Relaxed structures from a DFT study of these cases:
- a regular Ge-Ge bond with added H near the interface of nitrided GeO2 on Ge(001)
- a regular Ge-Ge bond near the interface of nitrided GeO2 on Ge(001)

They can include metastable forms and reference structures, such as a clean host or a free molecule. Learned potentials proposed many of the starting structures, and made any amorphous part.

A periodic cell (Ge125H5N8O56, charge +1), relaxed in r2SCAN:
194
Lattice="11.3532 0 0 0 11.3532 0 0.4159 -0.037 28.0251" pbc="T T T"
O 5.519 0.016 0.11
O 5.648 5.466 0.155
O 11.311 5.946 0.152
Ge 1.201 0.961 0.82
Ge 10.205 4.339 0.809
Ge 6.917 6.583 0.754
Ge 4.497 10.051 0.763
Ge 4.447 4.395 0.943
Ge 10.657 10.61 0.905
Ge 1.442 6.985 1.023
Ge 7.581 1.808 1.24
H 8.663 2.921 1.45
Ge 5.878 8.479 2.049
Ge 0.25 2.815 2.165
Ge 8.582 5.6 2.249
Ge 0.109 8.662 2.189
Ge 2.941 11.277 2.226
Ge 8.819 0.039 2.316
Ge 5.737 2.843 2.367
Ge 2.954 5.642 2.383
Ge 10.048 7.124 3.57
Ge 4.436 7.169 3.63
Ge 7.319 9.869 3.552
Ge 4.346 1.348 3.677
Ge 10.147 1.506 3.731
Ge 1.584 4.167 3.722
Ge 1.599 9.884 3.724
Ge 7.212 4.238 3.768
Ge 0.132 5.671 5.019
Ge 5.865 11.289 5.004
Ge 0.198 0.023 5.096
Ge 2.991 2.775 5.148
Ge 8.681 2.85 5.148
Ge 5.826 5.737 5.098
Ge 3.031 8.503 5.125
Ge 8.672 8.502 5.071
Ge 7.258 1.368 6.479
Ge 4.42 4.259 6.495
Ge 10.092 4.295 6.522
Ge 1.583 7.048 6.478
Ge 7.251 7.125 6.527
Ge 4.455 9.932 6.51
Ge 10.111 9.94 6.481
Ge 1.575 1.393 6.578
Ge 5.845 2.82 7.884
Ge 0.148 2.85 7.946
Ge 2.995 5.653 7.934
Ge 8.678 5.706 7.925
Ge 0.18 8.499 7.882
Ge 3.026 11.33 7.936
Ge 8.686 11.339 7.921
Ge 5.839 8.521 7.961
Ge 4.429 1.414 9.325
Ge 7.251 4.264 9.298
Ge 10.113 7.114 9.33
Ge 1.612 9.882 9.333
Ge 10.08 1.426 9.373
Ge 1.583 4.242 9.367
Ge 4.411 7.081 9.376
Ge 7.278 9.938 9.355
Ge 5.849 0.012 10.739
Ge 0.175 5.701 10.749
Ge 0.185 11.305 10.724
Ge 3.014 2.806 10.757
Ge 8.639 2.894 10.757
Ge 5.853 5.647 10.764
Ge 3.004 8.497 10.826
Ge 8.695 8.512 10.755
Ge 1.616 1.34 12.149
Ge 7.19 1.486 12.155
Ge 4.431 4.215 12.18
Ge 10.067 4.338 12.161
Ge 1.567 7.063 12.246
Ge 7.288 7.086 12.173
Ge 4.485 9.94 12.199
Ge 10.127 9.903 12.173
Ge 8.671 0.067 13.433
Ge 11.474 2.8 13.41
Ge 3.082 -0.012 13.639
Ge 3.029 5.599 13.599
Ge 5.905 8.495 13.611
Ge 5.769 2.815 13.7
Ge 8.697 5.769 13.685
Ge 11.473 8.464 13.683
Ge 10.047 1.465 14.856
Ge 1.514 4.105 14.859
Ge 7.35 10.042 14.91
Ge 7.283 4.251 14.998
Ge 4.463 7.05 14.991
Ge 1.644 9.894 14.984
Ge 4.38 1.383 15.247
Ge 9.988 7.218 15.302
Ge 11.567 0.099 16.147
Ge 8.727 2.869 16.344
Ge 0.332 5.697 16.252
Ge 2.76 8.137 16.34
Ge 6.022 5.799 16.407
Ge 2.523 2.565 16.509
Ge 9.048 9.288 16.517
Ge 5.969 11.283 16.5
O 1.691 6.764 16.557
O 7.219 7.048 16.899
N 1.222 1.342 17.184
H 9.662 3.71 17.205
N 10.461 10.329 17.182
O 4.942 10.174 17.446
Ge 7.242 1.594 17.783
O 11.537 4.779 17.797
N 2.965 3.639 18.006
O 5.405 5.265 17.982
O 5.706 2.474 18.057
O 3.181 8.215 18.05
N 8.068 9.415 18.122
Ge 7.319 7.795 18.501
Ge 4.703 3.787 18.605
Ge 4.542 9.032 18.718
Ge 1.554 0.662 18.832
Ge 11.116 9.636 18.774
O 1.394 10.262 18.794
Ge 1.562 4.472 18.861
O 11.215 7.891 18.856
O 5.742 7.872 19.205
O 3.214 0.978 19.263
N 8.207 1.139 19.332
O 8.394 6.868 19.478
Ge 8.448 10.633 19.506
O 1.883 6.016 19.615
O 8.532 4.038 19.819
O 0.421 0.973 20.121
O 10.056 10.194 20.063
Ge 0.469 6.89 20.166
O 1.006 3.609 20.268
O 4.135 9.723 20.256
O 4.822 3.801 20.357
Ge 3.914 0.038 20.569
Ge 8.463 2.461 20.639
Ge 8.849 5.606 20.559
O 7.266 10.125 20.675
O 5.41 0.882 20.824
O 10.558 5.863 20.839
Ge 11.645 2.337 21.189
Ge 5.404 2.532 21.422
O 1.095 7.894 21.45
O 9.941 2.417 21.605
O 7.115 2.677 21.79
O 2.88 0.114 21.961
O 7.94 5.71 22.066
Ge 7.376 10.032 22.409
O 8.23 8.504 22.643
O 1.229 2.252 22.688
O 4.224 2.573 22.744
O 5.653 7.407 22.933
Ge 2.807 1.535 22.978
Ge 7.376 7.048 23.033
H 6.004 10.133 23.027
O 8.482 11.277 23.03
Ge 1.482 7.434 23.074
O 1.624 5.661 23.263
O 3.006 8.134 23.576
O 11.515 8.172 23.982
Ge 4.456 7.36 24.199
O 3.009 0.836 24.572
O 4.173 5.668 24.583
Ge 2.523 5.106 24.69
O 7.547 6.767 24.738
Ge 8.689 0.037 24.765
O 9.513 1.522 25.231
O 2.649 3.424 25.16
Ge 11.084 9.309 25.234
O 0.476 10.902 25.168
O 9.417 9.859 25.283
O 7.025 0.007 25.395
H 7.092 3.961 25.424
O 10.249 5.844 25.546
N 8.071 4.128 25.627
O 4.875 8.185 25.698
Ge 2.051 -0.003 25.768
Ge 8.508 5.851 25.835
O 1.741 6.085 25.911
O 5.08 1.953 26.151
O 2.571 9.745 26.198
Ge 8.947 2.748 26.383
Ge 3.447 2.545 26.506
Ge 11.527 6.543 26.468
Ge 6.389 0.933 26.737
O 11.335 8.276 26.668
Ge 3.833 8.809 26.977
N 2.262 1.236 27.098
O 10.308 3.458 27.282
O 8.36 6.748 27.345
N 7.784 1.845 27.448
H 10.478 10.341 27.552
O 3.678 3.73 27.787
O 3.006 7.483 27.819

A periodic cell (Ge125H5N8O56, net moment 1 μB), relaxed in r2SCAN:
194
Lattice="11.3532 0 0 0 11.3532 0 0.4159 -0.037 28.0251" pbc="T T T"
O 5.508 0.135 0.23
O 5.655 5.516 0.22
O 0.19 6.303 0.315
Ge 6.933 6.62 0.833
Ge 4.499 10.134 0.829
Ge 1.175 1.018 0.909
Ge 4.465 4.444 1.026
Ge 10.666 10.657 0.995
Ge 7.819 2.075 1.079
Ge 9.596 3.838 1.067
Ge 1.561 7.171 1.121
Ge 5.88 8.53 2.099
Ge 0.139 2.849 2.229
Ge 2.941 0.004 2.299
Ge 8.802 0.186 2.299
Ge 5.865 2.888 2.311
Ge 0.186 8.771 2.311
Ge 8.6 5.639 2.364
Ge 2.977 5.724 2.443
Ge 7.33 9.969 3.549
Ge 10.079 7.195 3.607
Ge 4.42 1.434 3.66
Ge 1.545 4.232 3.707
Ge 4.454 7.216 3.703
Ge 10.149 1.516 3.826
Ge 7.183 4.311 3.841
Ge 1.622 9.991 3.842
Ge 5.872 -0.006 5.03
Ge 2.997 2.841 5.115
Ge 0.131 5.723 5.055
Ge 8.681 8.578 5.075
Ge 0.188 0.066 5.206
Ge 8.674 2.906 5.187
Ge 5.802 5.779 5.181
Ge 3.041 8.554 5.183
Ge 7.258 1.418 6.516
Ge 4.385 4.299 6.539
Ge 1.582 7.09 6.518
Ge 7.269 7.183 6.545
Ge 4.473 9.984 6.546
Ge 10.101 9.967 6.547
Ge 1.602 1.466 6.6
Ge 10.096 4.34 6.555
Ge 5.828 2.855 7.912
Ge 0.174 8.522 7.928
Ge 3.031 0.025 7.961
Ge 8.677 0.029 7.961
Ge 0.16 2.901 7.973
Ge 2.977 5.69 7.98
Ge 8.683 5.754 7.95
Ge 5.852 8.562 7.988
Ge 7.248 4.301 9.31
Ge 4.429 1.446 9.362
Ge 10.089 1.463 9.392
Ge 1.575 4.28 9.413
Ge 4.416 7.117 9.396
Ge 10.114 7.138 9.374
Ge 1.615 9.919 9.353
Ge 7.279 9.971 9.391
Ge 0.184 11.332 10.745
Ge 5.843 0.033 10.77
Ge 3.007 2.833 10.787
Ge 8.637 2.924 10.768
Ge 0.166 5.722 10.794
Ge 5.85 5.673 10.782
Ge 3.005 8.525 10.842
Ge 8.693 8.539 10.787
Ge 1.611 1.361 12.175
Ge 7.194 1.507 12.168
Ge 4.433 4.237 12.199
Ge 10.058 4.352 12.191
Ge 7.283 7.104 12.193
Ge 10.13 9.928 12.195
Ge 4.48 9.956 12.223
Ge 1.573 7.085 12.266
Ge 11.463 2.81 13.438
Ge 8.669 0.088 13.45
Ge 3.032 5.615 13.619
Ge 5.897 8.504 13.632
Ge 3.073 -0.002 13.657
Ge 5.763 2.821 13.709
Ge 8.682 5.775 13.701
Ge 11.474 8.477 13.695
Ge 10.041 1.472 14.889
Ge 1.524 4.105 14.874
Ge 7.36 10.039 14.915
Ge 7.272 4.247 15.007
Ge 4.462 7.057 15.022
Ge 1.64 9.899 15.001
Ge 4.383 1.379 15.258
Ge 9.999 7.205 15.296
Ge 11.557 0.09 16.169
Ge 0.34 5.695 16.26
Ge 8.716 2.881 16.368
Ge 6.01 5.775 16.422
Ge 2.753 8.145 16.36
Ge 2.52 2.547 16.522
Ge 9.065 9.253 16.498
Ge 5.98 11.279 16.504
O 1.678 6.779 16.594
O 7.242 6.987 16.912
N 1.218 1.329 17.206
H 9.64 3.732 17.229
N 10.454 10.312 17.198
O 4.95 10.196 17.479
Ge 7.231 1.594 17.793
O 11.526 4.771 17.799
N 2.949 3.612 18.022
O 5.397 5.227 17.996
O 5.683 2.435 18.112
O 3.167 8.248 18.068
N 8.087 9.358 18.089
Ge 7.325 7.755 18.503
Ge 4.681 3.762 18.629
Ge 4.552 9.033 18.729
Ge 11.087 9.623 18.803
O 1.366 10.252 18.831
Ge 1.535 0.649 18.856
Ge 1.543 4.447 18.867
O 11.223 7.883 18.905
O 5.723 7.825 19.163
O 3.189 0.963 19.311
N 8.187 1.113 19.337
O 8.372 6.816 19.501
Ge 8.402 10.601 19.462
O 1.903 5.983 19.612
O 8.582 3.994 19.808
O 0.393 0.949 20.139
O 9.993 10.171 20.077
Ge 0.517 6.882 20.196
O 0.951 3.586 20.261
O 4.124 9.699 20.276
O 4.769 3.775 20.381
O 7.079 10.046 20.448
Ge 3.885 0.011 20.61
Ge 8.444 2.43 20.649
Ge 8.892 5.56 20.561
O 10.593 5.861 20.85
O 5.38 0.852 20.886
Ge 11.613 2.316 21.202
Ge 5.372 2.515 21.449
O 1.207 7.852 21.466
O 9.912 2.365 21.63
O 7.086 2.693 21.771
O 2.858 0.08 22.009
O 8.04 5.592 22.098
Ge 7.062 9.822 22.172
O 8.115 8.425 22.352
O 1.205 2.243 22.691
H 5.658 9.733 22.712
O 4.191 2.559 22.772
O 7.98 11.155 22.855
Ge 2.775 1.518 23.007
Ge 7.586 6.953 23.091
Ge 1.58 7.441 23.114
O 5.848 7.122 23.218
O 1.664 5.663 23.335
O 3.171 8.061 23.534
O 11.623 8.309 23.909
Ge 4.531 7.284 24.336
O 2.938 0.885 24.622
O 8.347 6.946 24.645
Ge 8.355 11.272 24.552
O 8.996 1.533 24.681
Ge 2.508 5.146 24.816
O 4.187 5.618 24.763
O 9.342 9.886 25.007
Ge 11.014 9.379 25.146
O 2.547 3.475 25.326
O 0.407 10.971 25.284
O 6.824 11.169 25.456
H 7.019 4.141 25.721
N 8.03 4.219 25.682
Ge 2.012 0.027 25.839
O 4.946 8.212 25.763
O 1.783 6.328 25.884
Ge 8.855 2.633 26.04
O 10.41 5.595 26.049
Ge 8.658 5.879 25.974
O 2.606 9.767 26.14
O 5.073 1.98 26.205
H 10.778 3.791 26.334
Ge 3.441 2.567 26.606
O 10.516 2.884 26.575
O 11.144 8.355 26.582
Ge 11.635 6.677 26.675
Ge 6.365 0.902 26.767
Ge 3.894 8.923 26.998
N 2.285 1.233 27.187
N 7.878 1.75 27.296
O 8.227 6.886 27.343
H 10.548 10.315 27.634
O 3.695 3.753 27.877
O 3.123 7.613 27.885

A periodic cell (Ge125H5N8O56, charge +1), relaxed in r2SCAN:
194
Lattice="11.3532 0 0 0 11.3532 0 0.4159 -0.037 28.0251" pbc="T T T"
O 5.557 0.055 0.211
O 5.646 5.42 0.193
O 0.242 6.218 0.286
Ge 6.9 6.553 0.766
Ge 4.52 10.073 0.815
Ge 1.189 0.923 0.878
Ge 4.458 4.368 1.017
Ge 10.669 10.578 0.97
Ge 1.588 7.108 1.119
Ge 7.699 1.905 1.188
Ge 9.527 3.571 1.18
Ge 5.88 8.457 2.083
Ge 0.195 2.73 2.234
Ge 8.813 0.057 2.32
Ge 8.605 5.585 2.252
Ge 0.197 8.702 2.293
Ge 2.96 11.293 2.279
Ge 5.821 2.844 2.386
Ge 2.993 5.661 2.441
Ge 10.089 7.116 3.567
Ge 7.322 9.874 3.558
Ge 4.395 1.363 3.69
Ge 1.551 4.182 3.705
Ge 4.464 7.156 3.699
Ge 10.147 1.439 3.828
Ge 7.219 4.278 3.819
Ge 1.627 9.937 3.822
Ge 0.133 5.669 5.046
Ge 5.874 11.282 5.032
Ge 2.986 2.787 5.127
Ge 8.69 8.492 5.062
Ge 0.203 0.01 5.206
Ge 8.684 2.856 5.181
Ge 5.836 5.74 5.172
Ge 3.049 8.506 5.171
Ge 7.262 1.368 6.505
Ge 4.405 4.251 6.519
Ge 1.591 7.044 6.505
Ge 4.474 9.931 6.548
Ge 10.108 9.905 6.528
Ge 1.599 1.419 6.611
Ge 10.104 4.292 6.553
Ge 7.282 7.136 6.558
Ge 5.839 2.812 7.904
Ge 0.187 8.479 7.92
Ge 8.69 11.334 7.944
Ge 0.165 2.861 7.979
Ge 2.998 5.65 7.963
Ge 8.695 5.707 7.954
Ge 5.861 8.522 7.992
Ge 3.04 11.335 7.962
Ge 7.254 4.262 9.309
Ge 4.438 1.411 9.357
Ge 10.093 1.422 9.388
Ge 1.592 4.247 9.403
Ge 4.424 7.079 9.394
Ge 10.126 7.102 9.37
Ge 1.621 9.882 9.351
Ge 7.289 9.94 9.386
Ge 0.194 11.302 10.742
Ge 5.857 0.008 10.766
Ge 3.021 2.805 10.782
Ge 8.646 2.891 10.764
Ge 5.862 5.643 10.78
Ge 0.185 5.696 10.786
Ge 3.016 8.495 10.839
Ge 8.706 8.511 10.779
Ge 1.623 1.336 12.169
Ge 7.202 1.485 12.168
Ge 4.441 4.214 12.197
Ge 10.071 4.329 12.179
Ge 7.295 7.083 12.188
Ge 4.491 9.934 12.217
Ge 10.138 9.902 12.193
Ge 1.582 7.063 12.265
Ge 8.68 0.067 13.447
Ge 11.478 2.793 13.428
Ge 3.042 5.597 13.616
Ge 5.911 8.488 13.627
Ge 5.777 2.809 13.709
Ge 8.702 5.764 13.694
Ge 11.487 8.462 13.696
Ge 3.088 11.334 13.653
Ge 10.053 1.459 14.876
Ge 1.527 4.096 14.869
Ge 7.364 10.032 14.916
Ge 7.287 4.247 15.001
Ge 4.47 7.047 15.012
Ge 1.652 9.888 15.002
Ge 4.392 1.372 15.253
Ge 10.007 7.204 15.301
Ge 11.572 0.09 16.162
Ge 0.349 5.692 16.258
Ge 8.734 2.878 16.351
Ge 6.026 5.783 16.415
Ge 2.768 8.135 16.361
Ge 2.533 2.547 16.514
Ge 9.07 9.266 16.506
Ge 5.986 11.278 16.505
O 1.701 6.761 16.588
O 7.237 7.018 16.907
N 1.231 1.331 17.198
H 9.664 3.72 17.215
N 10.466 10.32 17.197
O 4.955 10.2 17.484
Ge 7.244 1.605 17.779
O 11.537 4.774 17.803
N 2.967 3.621 18.009
O 5.416 5.245 17.993
O 5.701 2.45 18.109
O 3.189 8.235 18.069
N 8.083 9.39 18.099
Ge 7.331 7.779 18.499
Ge 4.698 3.778 18.617
Ge 4.559 9.038 18.735
Ge 11.109 9.632 18.797
O 1.386 10.262 18.834
Ge 1.546 0.661 18.852
Ge 1.565 4.455 18.858
O 11.239 7.891 18.884
O 5.75 7.859 19.2
O 3.199 0.983 19.308
N 8.215 1.144 19.322
O 8.404 6.858 19.488
Ge 8.433 10.633 19.462
O 1.922 5.995 19.602
O 8.568 4.024 19.797
O 0.393 0.973 20.124
O 10.02 10.183 20.072
Ge 0.531 6.889 20.173
O 0.988 3.605 20.267
O 4.143 9.717 20.28
O 4.786 3.802 20.372
Ge 8.906 5.587 20.534
O 7.141 10.155 20.527
Ge 3.902 0.029 20.601
Ge 8.451 2.457 20.634
O 10.607 5.868 20.836
O 5.391 0.88 20.887
Ge 11.621 2.339 21.189
Ge 5.377 2.544 21.442
O 1.204 7.868 21.449
O 9.918 2.414 21.622
O 7.097 2.717 21.779
O 2.869 0.094 21.997
O 8.038 5.663 22.07
Ge 7.201 9.984 22.251
O 8.207 8.544 22.386
O 1.201 2.25 22.688
O 4.189 2.584 22.765
H 5.824 9.936 22.863
O 8.193 11.285 22.94
Ge 2.777 1.533 22.986
Ge 7.619 7.058 23.031
Ge 1.591 7.426 23.081
O 5.89 7.235 23.196
O 1.679 5.648 23.289
O 3.169 8.07 23.515
O 11.614 8.23 23.92
Ge 4.545 7.298 24.292
H 7.87 4.119 24.449
O 2.935 0.893 24.602
O 8.447 6.966 24.558
Ge 8.518 -0.025 24.653
O 4.222 5.614 24.663
Ge 2.547 5.135 24.754
O 9.307 1.517 25.013
Ge 11.051 9.331 25.143
O 9.377 9.859 25.09
O 0.436 10.925 25.219
O 2.551 3.478 25.304
N 8.108 4.207 25.434
O 6.934 11.274 25.454
O 4.952 8.186 25.749
Ge 2.026 -0.002 25.797
O 1.835 6.322 25.833
Ge 8.674 5.879 25.861
O 10.436 5.587 26.09
O 2.623 9.748 26.134
O 4.993 1.876 26.173
Ge 8.762 2.703 26.181
Ge 3.4 2.538 26.581
O 11.201 8.329 26.596
Ge 11.712 6.662 26.661
Ge 6.324 0.91 26.775
H 10.455 4.233 26.791
Ge 3.9 8.884 26.986
N 2.215 1.221 27.146
O 10.138 3.369 27.233
O 8.184 6.784 27.262
N 7.72 1.894 27.391
H 10.519 10.28 27.611
O 3.676 3.678 27.885
O 3.123 7.576 27.869

A periodic cell (Ge125H5N8O56, charge -1), relaxed in r2SCAN:
194
Lattice="11.3532 0 0 0 11.3532 0 0.4159 -0.037 28.0251" pbc="T T T"
O 5.492 0.16 0.233
O 5.667 5.562 0.208
O 11.331 6.625 0.494
Ge 6.989 6.622 0.79
Ge 4.532 10.129 0.81
Ge 1.206 1.028 0.887
Ge 7.845 2.092 0.989
Ge 4.487 4.469 0.991
Ge 1.555 7.274 1.034
Ge 10.689 10.675 1.005
Ge 9.657 3.877 1.138
Ge 5.936 8.541 2.073
Ge 2.982 0.016 2.279
Ge 8.835 0.245 2.291
Ge 0.203 2.842 2.255
Ge 5.919 2.93 2.276
Ge 0.265 8.845 2.342
Ge 8.627 5.681 2.379
Ge 2.967 5.775 2.353
Ge 7.372 9.999 3.528
Ge 4.469 1.464 3.622
Ge 10.141 7.234 3.59
Ge 1.598 4.275 3.685
Ge 4.475 7.225 3.652
Ge 10.186 1.535 3.839
Ge 7.22 4.333 3.837
Ge 1.673 10.057 3.874
Ge 5.904 0.015 5.008
Ge 0.169 5.746 5.042
Ge 3.046 2.872 5.088
Ge 8.725 8.604 5.057
Ge 0.223 0.108 5.232
Ge 8.704 2.925 5.191
Ge 5.827 5.802 5.158
Ge 3.088 8.573 5.164
Ge 7.285 1.43 6.509
Ge 4.424 4.318 6.528
Ge 10.132 4.364 6.547
Ge 1.62 7.111 6.503
Ge 7.299 7.208 6.523
Ge 4.511 10.002 6.534
Ge 10.132 9.987 6.545
Ge 1.647 1.51 6.598
Ge 3.062 0.041 7.947
Ge 5.857 2.868 7.905
Ge 8.707 5.773 7.935
Ge 0.205 8.535 7.919
Ge 8.702 0.041 7.959
Ge 0.192 2.927 7.973
Ge 3.008 5.705 7.968
Ge 5.885 8.578 7.979
Ge 7.277 4.313 9.302
Ge 1.643 9.934 9.342
Ge 4.456 1.456 9.357
Ge 10.116 1.477 9.384
Ge 1.607 4.3 9.412
Ge 4.444 7.129 9.386
Ge 10.14 7.15 9.365
Ge 7.306 9.981 9.392
Ge 0.205 -0.014 10.736
Ge 5.864 0.04 10.768
Ge 3.029 2.839 10.785
Ge 8.658 2.93 10.764
Ge 0.185 5.731 10.792
Ge 5.873 5.679 10.774
Ge 3.026 8.532 10.834
Ge 8.716 8.543 10.786
Ge 1.629 1.364 12.17
Ge 7.212 1.51 12.169
Ge 4.459 4.238 12.196
Ge 10.077 4.353 12.189
Ge 7.301 7.104 12.191
Ge 10.152 9.935 12.19
Ge 4.498 9.96 12.22
Ge 1.592 7.092 12.262
Ge 11.476 2.804 13.439
Ge 8.684 0.085 13.452
Ge 3.051 5.614 13.61
Ge 5.912 8.504 13.628
Ge 3.084 -0.003 13.654
Ge 5.777 2.815 13.719
Ge 8.688 5.764 13.702
Ge 11.489 8.482 13.692
Ge 10.053 1.464 14.895
Ge 1.544 4.1 14.866
Ge 7.366 10.04 14.917
Ge 7.288 4.232 15.026
Ge 4.478 7.053 15.016
Ge 1.657 9.897 15.004
Ge 4.383 1.37 15.269
Ge 10 7.208 15.278
Ge 11.556 0.067 16.175
Ge 0.35 5.707 16.217
Ge 8.719 2.85 16.39
Ge 6.009 5.762 16.425
Ge 2.774 8.143 16.36
Ge 2.509 2.528 16.534
Ge 9.052 9.235 16.507
Ge 5.972 11.256 16.512
O 1.677 6.793 16.576
O 7.234 6.975 16.92
N 1.202 1.312 17.218
N 10.456 10.276 17.192
H 9.642 3.693 17.26
O 4.968 10.116 17.449
O 11.515 4.777 17.739
Ge 7.224 1.558 17.814
N 2.926 3.581 18.046
O 5.349 5.223 17.982
O 5.688 2.449 18.068
O 3.18 8.203 18.073
N 8.093 9.325 18.109
Ge 7.324 7.725 18.523
Ge 4.67 3.746 18.631
Ge 4.555 8.998 18.741
Ge 1.559 0.596 18.85
Ge 1.489 4.413 18.845
Ge 11.09 9.578 18.797
O 1.373 10.2 18.773
O 11.201 7.838 18.925
O 3.232 0.892 19.237
O 5.724 7.791 19.181
N 8.174 1.067 19.355
O 8.356 6.746 19.492
Ge 8.404 10.557 19.5
O 1.834 5.912 19.659
O 8.593 3.946 19.849
O 0.7 3.517 20.105
O 10.017 10.155 20.073
O 0.505 0.84 20.214
Ge 0.459 6.836 20.243
O 4.135 9.684 20.278
O 4.796 3.745 20.379
O 7.122 9.95 20.503
Ge 3.909 0.002 20.595
Ge 8.829 5.523 20.615
Ge 8.457 2.376 20.675
O 5.41 0.84 20.831
O 10.52 5.861 20.936
Ge 11.615 2.253 21.194
Ge 5.402 2.484 21.452
O 1.204 7.797 21.475
O 9.922 2.238 21.638
O 7.107 2.637 21.798
O 2.875 0.119 21.976
O 7.878 5.519 22.089
Ge 7.067 9.747 22.241
O 8 8.275 22.477
O 1.266 2.325 22.637
H 5.641 9.758 22.731
O 4.241 2.532 22.776
O 8.065 11.012 22.9
Ge 2.796 1.537 23.013
O 5.526 7.11 22.984
Ge 7.264 6.826 23.085
Ge 1.459 7.498 23.173
O 1.536 5.755 23.542
O 3.009 8.158 23.648
O 11.512 8.482 23.794
Ge 4.416 7.344 24.317
O 2.904 0.826 24.585
Ge 8.383 11.188 24.618
O 9.007 1.432 24.666
O 7.487 6.656 24.782
O 4.039 5.753 24.928
Ge 2.407 5.134 24.968
O 2.7 3.411 25.198
Ge 11.006 9.329 25.235
O 9.311 9.783 25.171
O 11.707 10.963 25.36
H 7.205 3.873 25.495
O 10.225 6.131 25.511
O 6.815 11.103 25.468
N 8.187 4.043 25.692
O 4.951 8.327 25.67
Ge 1.966 0.048 25.844
Ge 8.541 5.774 25.872
Ge 9.263 2.512 26.102
O 5.077 1.911 26.16
O 2.622 9.834 26.193
O 1.54 5.721 26.333
Ge 3.487 2.558 26.566
O 11.423 8.302 26.582
Ge 6.415 0.895 26.747
Ge 11.387 6.501 26.781
H 10.652 3.827 26.929
Ge 3.914 8.943 26.964
N 2.251 1.291 27.161
N 7.94 1.69 27.262
O 8.364 6.769 27.352
O 10.614 4.579 27.585
O 3.1 7.579 27.736
H 10.57 10.234 27.671
O 3.747 3.73 27.85
